First-principles data

| compound | symmetry | case | functional | remark | result |
|---|---|---|---|---|---|
| TlNbOF4 | C2 | - | DFT-PBEsol | without LO-TO splitting | maximum zone-center phonon frequency (no LO-TO splitting) 715 cm-1 |
| W3Se5S | Cm | - | rev-vdW-DF2 | - | direction-averaged hole mass m_h (harmonic mean) 0.869 m0; isotropic shear modulus μ (Hill approximation) 35.98 GPa; E_VRH 87.41 GPa; highest Γ-point phonon frequency of the simulation cell 373.4 cm-1; mixing energy relative to WS₂ and WSe₂ in the R3m structure 1.127 meV atom⁻¹; VRH Poisson's ratio 0.215 |
| ordered Ca₃Ga₀.₅Al₀.₅ | - | (100) slab, about 13 Å thick ({110} on the underlying tetragonal axes), with Cd for the outermost Al | HISS+SOC | - | calculated E_g 0.00 eV |
| Na₂Ta₂SeS₃ | P3m1 | - | DFT-PBEsol | - | elastic constant C13 39.99 GPa; elastic constant C33 136.4 GPa; elastic constant C44 41.82 GPa; VRH Poisson's ratio 0.236; v_L (polycrystal) 4.739 km s⁻¹; shear sound speed (polycrystalline) 2.784 km s⁻¹ |
| Rb2LiRhBr6 | P-3m1 | (11-20) surface, 7.3 Å film | DFT-PBEsol | - | surface energy σ 0.14 J m-2 |
| Sc₂Ge₂Te₅ | R3m | neutral Ge vacancy defect (site 2 of 2), 36-atom cell | r²SCAN+SOC | - | electronic density of states near the Fermi level (within about 0.4 eV) 0.228 states/eV per atom |
| Ca3Mg4Ge4 | C2/m | Sb substituting for Ge (6-fold site), 1 in 12 | DFT-PBEsol | - | electronic density of states near the Fermi level (within about 0.4 eV) 0.201 states/eV per atom |
| Pt₅In₂Ga | Pbam | - | GAM | - | electronic density of states near the Fermi level (within about 0.4 eV) 0.355 states/eV per atom; mixing energy relative to Pt₅Ga₃ and Pt₅In₃ in the Pbam structure -2.697 meV atom⁻¹ |
| Cu₃VSe₂Te₂ | Cmm2 | neutral vanadium-on-Te antisite defect, 32-atom cell | hybrid DFT (HSE06) | - | calculated maximum bandgap in the neighbourhood of the Fermi energy 0.833 eV; calculated electronic gap between occupied and empty levels 0.833 eV; total magnetic moment per cell 5 Bohr magnetons; largest atomic spin magnetic moment 3.147 Bohr magnetons |
| Na₂ThAs₂ | P3̄m1 | - | hybrid DFT (HSE06) | - | calculated maximum bandgap in the neighbourhood of the Fermi energy 1.790 eV; calculated electronic gap between occupied and empty levels 1.790 eV |
| Ti2Cu3Al | P63/mmc | neutral Ti vacancy, 36-atom cell | r²SCAN+D3(BJ)-ATM | - | electronic density of states near the Fermi level (within about 0.4 eV) 0.640 states/eV per atom; spin polarization near the Fermi level 10.93 %; total magnetic moment per cell 14.81 Bohr magnetons; largest atomic spin magnetic moment 1.154 Bohr magnetons |
| HfTa3Pt4Si4 | Pm | - | DFT-PBEsol | - | formation enthalpy -0.87 eV/atom |